DFT results

| Compound | Symmetry | System | Theory | Remark | Result | expt. |
|---|---|---|---|---|---|---|
| ordered In₀.₂Ga₀.₈As₀.₂Sb₀.₈ | R3m, rhombohedral | - | GGA-PBEsol | - | density of states within about 0.2 eV of the Fermi level 0.045 states/eV per atom; shear modulus (Hill average) 28.18 GPa; Young's modulus (Hill average) 71.46 GPa; elastic constant C11 91.16 GPa; elastic constant C12 32.92 GPa; elastic constant C13 27.42 GPa | - |
| Ta2AgCuAl2 | Pm | Nb substituting for Ta (next to 2 Ag, 7 Al, 3 Cu and 4 Ta), 1 in 12 | MACE-MPA-0 (machine-learned potential) | - | substitution energy -0.22 eV | - |
| La₂YSn | P4/mmm, tetragonal | - | r2SCAN meta-GGA | - | formation energy -0.52 eV per atom | - |
| Mg₃Rh₃In | R-3m, rhombohedral | - | r2SCAN meta-GGA | - | lattice constant a 8.806 Å; lattice constant c 5.362 Å | - |
| LaYBC₂(1 0 0) slab | I4mm, tetragonal | thickness t = 7.5 Å | HSE06 hybrid DFT | doubtful: it includes the strain energy of another functional's geometry | surface energy 1.36 J/m² | - |
| YV₆Sn₆ | P6/mmm, hexagonal | substitutional bismuth on the tin site (Bi_Sn) (6-fold site), 1-in-18 replacement | HSE06 hybrid DFT | doubtful: it includes the strain energy of another functional's geometry | substitution energy 0.68 eV | - |
| ZrInSeS(11-20) slab | R3m, rhombohedral | thickness t = 7.2 Å | r2SCAN meta-GGA | - | calculated band gap 0.00 eV | - |
| Nb5Si3 | I4/mcm | - | GGA-PBEsol | - | density of states within about 0.4 eV of the Fermi level 0.428 states/eV per atom | - |
| ordered GaAs₀.₆Sb₀.₄ | Cm, monoclinic | neutral antimony vacancy (V_Sb), calculated in a cell of 30 atoms | DFT-LDA | doubtful | net spin moment of the cell 0.000 μB; largest spin moment on one atom 0.000 μB | - |
| LaMn₂SiN | Cmcm, orthorhombic | - | r2SCAN meta-GGA | not the ground state | net magnetic moment 0.87 μB per atom | - |
| Mg₂OS | I-42d, tetragonal | - | MACE-MPA-0+D3(BJ) (machine-learned potential) | - | formation energy -2.08 eV per atom | - |
| BaAu₃Ga₂ | P6/mmm, hexagonal | substitutional mercury on the gold site (Hg_Au), 1-in-18 replacement | TM | - | density of states within about 0.4 eV of the Fermi level 0.441 states/eV per atom | - |
| La₂Al₂Se(10-11) slab | R-3m, rhombohedral | thickness t = 14.9 Å | N12 | - | calculated band gap 0.00 eV | - |
| ZrPtSe₂Te₂ | Cm, monoclinic | two-dimensional crystal, number of layers: 2 | HSE06+D3(BJ) | doubtful | electron affinity 4.78 eV | - |
| chalcopyrite copper aluminum diselenide | I-42d, tetragonal | substitutional scandium on the copper site (Sc_Cu), 1-in-8 replacement | BEEF-vdW | doubtful: the moment doesn't fit the electron count, so bands are partly filled on this k-mesh | net spin moment of the cell 1.584 μB; largest spin moment on one atom 0.797 μB | - |
| Ti₆WIr₅ | Cmmm, orthorhombic | - | r²SCAN+D3(BJ)-ATM+SOC | - | volume 14.8 Å³ per atom | - |
| NiPt₃Si₄ | Pm, monoclinic | - | r2SCAN meta-GGA | - | transverse speed of sound in a polycrystal 2.757 km/s; elastic Debye temperature 378.1 K | - |
| ordered Sr₂Si₀.₂₅Ge₀.₇₅O₄ | P1, triclinic | - | rigid-ion Morse (force field) | - | volume 15.3 Å³ per atom | - |
| MgAl₄O₇ | C2/c, monoclinic | neutral aluminum vacancy (V_Al) (site 1 of 2), 48-atom supercell, referenced to the pure elements | SevenNet-0+D3(BJ) (machine-learned potential) | - | formation energy 11.63 eV | - |
| TiMnRuSn(1 1 0) slab | F-43m, cubic | thickness t = 4.3 Å | DFT-LDA | - | calculated band gap 0.00 eV | - |
| ordered Cd₀.₈₇₅Zn₀.₁₂₅S₀.₂₅Se₀.₇₅ | Pm, monoclinic | - | HSEsol | - | calculated widest gap near the Fermi level 1.495 eV; calculated gap between filled and empty levels 1.495 eV | - |
| SnO₂ (tin dioxide) | P-3m1, trigonal | two-dimensional crystal, number of layers: 3 | PBEsol+D3 | - | electron affinity 5.99 eV | SnO2 (P42/mnm): electron affinity 4.5 eV |
| TiCoAl | I4mm, tetragonal | - | GGA-PBEsol | - | elastic Debye temperature 516.0 K | - |
| Ti6MoCo5 | Immm | - | MACE-MPA-0 (machine-learned potential) | - | shear modulus (Hill average) 58.12 GPa; Young's modulus (Hill average) 157.0 GPa; Poisson's ratio (Hill average) 0.350; longitudinal speed of sound in a polycrystal 6.055 km/s; transverse speed of sound in a polycrystal 2.905 km/s; elastic Debye temperature 407.2 K | - |
| MoPd6Al | P4/mmm | neutral Pd vacancy (next to 4 Al and 8 Pd), 32-atom cell | r2SCAN meta-GGA | - | density of states within about 0.4 eV of the Fermi level 0.555 states/eV per atom; spin polarisation near the Fermi level 37.39 %; net spin moment of the cell 4.895 μB; largest spin moment on one atom 1.038 μB | - |
| TaSi₂ (tantalum disilicide) | P3₂12, trigonal | substitutional magnesium on the tantalum site (Mg_Ta), 1-in-9 replacement | HSE06 hybrid DFT | - | density of states within about 0.4 eV of the Fermi level 0.223 states/eV per atom | - |
| Hg5SeTe4 | I-4 | Au substituting for Hg (next to 4 Te), 1 in 15 | r2SCAN meta-GGA | - | substitution energy 0.72 eV | - |
| VIn₂AlO₆ | R3, rhombohedral | - | HSE06 hybrid DFT | - | calculated gap between filled and empty levels 2.363 eV; largest spin moment on one atom 1.654 μB | - |
| BaMgAgGa | R3m, rhombohedral | neutral xenon interstitial (Xeᵢ), calculated in a cell of 32 atoms | r2SCAN meta-GGA | - | density of states within about 0.4 eV of the Fermi level 0.527 states/eV per atom | - |
| Tl2MnSnTe4 | I-42m | Zn substituting for Tl, 1 in 8 | GGA-PBEsol | not the ground state | net spin moment of the cell 19.04 μB; largest spin moment on one atom 4.205 μB | - |
| Ru₃ZnSi₂(1 1 0) slab | P4/mmm, tetragonal | thickness t = 8.2 Å | r2SCAN meta-GGA | - | density of states within about 0.2 eV of the Fermi level 0.691 states/eV per atom | - |
| RbCaCO₃F(11-20) slab | P-6m2, hexagonal | thickness t = 12.8 Å | GGA-PBEsol | - | calculated smallest direct gap 4.062 eV | - |